First-principles data

According to HSE06, KAgC2 (P42/mmc) has a calculated band gap of 3.6 eV.

According to PBEsol, Ti4SnC2Se (P-6m2) has a calculated band gap of 0.0 eV.

At the HSE06 level, CdGe2O2Br2 (C2/m) shows a calculated band gap of 3.1 eV.

According to PBEsol+D3(BJ), Ba3Zn2As4 (C2/m) (on the lattice of Ba3Zn2P4) has a calculated band gap of 0.0 eV.

According to LAK, KLiZnO2 (P3m1) has a calculated band gap of 2.5 eV.

According to HSE06+D3(BJ), ZrTi2S3Se3 (P3m1) (on the lattice of ZrSn2S3Se3) has a calculated band gap of 0.8 eV.

According to ωB97X, GaAl2As2P (Cm) has a calculated band gap of 6.4 eV.

At the HSE06 level, BeZn3Cd2S4Se2 (P1) shows a calculated band gap of 2.8 eV.